Computed values

Task: estimate the r²SCAN result for the (11-20) facet of Al₄PAs₂Sb in P3m1, #156 (4.1 Å slab).
Answer: mean distance to the nearest neighbour 2.384 Å, distance between the film's outermost nuclei 3.005 Å and shortest distance between two atoms 2.288 Å

Q: What does DFT-LDA give for the (11-20) facet of InAlSb₂ in R3m, #160 (6.7 Å slab) (remark: doubtful: it includes the strain energy of another functional's geometry)?
A: The surface energy is 0.62 J/m2.

Task: estimate the GGA-PBE result for the (110) facet of ZrTiC₂ in P4/mmm, #123 (9.1 Å slab).
Answer: surface energy 1.48 J/m2

Task: estimate the PBE0@PBE result for MgPb₃I₈ in P2/m, #10.
Answer: theoretical smallest direct gap 3.892 eV

Q: What does GGA-PBE give for Ba₂HfPbO₆ in P4/mmm, #123?
A: The volume is 15.6 Å³/atom.

Task: estimate the PBE+D3(BJ) result for As_Se in Ga₂TeSe in R3m, #160 (ε_biaxial = -0.5%, strain plane (0001) in the ordered-cell basis, As doping level 14.3%).
Answer: lattice constant a 3.919 Å, lattice constant c 23.91 Å, mean distance from the doped site to its 3 nearest neighbours 2.466 Å and change in volume per atom -1.964 %

Q: What does PBE+D3(BJ) give for a sheet of Pt2PBr in R3m (1 layer)?
A: The energy of formation is -0.11 eV/atom.

Q: What does GGA-PBEsol give for a sheet of GeBiScTe₄ (remark: doubtful)?
A: The electron affinity is 4.81 eV.

Q: What does GGA-PBE give for C_N (site 5 of 6) in Ga₂AlN₃ in P3m1, #156 (x_C = 5.56%)?
A: The lattice constant a is 3.188 Å, the lattice constant c is 15.61 Å, the mean distance from the doped site to its 4 nearest neighbours is 1.968 Å and the change in volume per atom is 0.588 %.

Task: estimate the r²SCAN result for the (110) facet of half-Heusler YAuPb (11.9 Å slab).
Answer: density of states within about 0.2 eV of the Fermi level 0.375 states/eV per atom

Task: estimate the SevenNet-l3i5 (machine-learned potential) result for BaCa₂PbO in P4/mmm, #123.
Answer: bulk modulus 34 GPa

Task: estimate the DFT-LDA result for Sb substituting for Sn in IrSn2 in Fm-3m (25% Sb).
Answer: density of states within about 0.4 eV of the Fermi level 0.304 states/eV per atom